Calculated properties

the gas-phase reaction PtMe2(cod) + HF → PtMeF(cod) + CH4, cod: 1,5-cyclooctadiene
functional: transition-state theory on ωB97M-V//PBE0-D3(BJ)
remark: not checked against measurements; the barrier from the reactants' complex may be much higher
log10 of the rate per molecule in s⁻¹ under 100 Pa of the co-reactant (200 °C): -6.5
log10 of the rate per molecule in s⁻¹ under 100 Pa of the co-reactant (300 °C): -4.9
log10 of the rate per molecule in s⁻¹ under 100 Pa of the co-reactant (400 °C): -3.7